ordered YSe0.75S0.25 [R-3m]; r²SCAN; average volume per atom 23.3 Å3/atom